{"formula": "Mn2Zr2CGe2", "sg": "I4/mmm", "xc": "SevenNet-l3i5 (machine-learned potential)", "bulk modulus B_0 [GPa]": 105}
{"formula": "rhombohedral K3RbHgP2", "sg": "#160", "xc": "PET-MAD-S 1.6 (machine-learned potential)", "bulk modulus B_0 [GPa]": 18}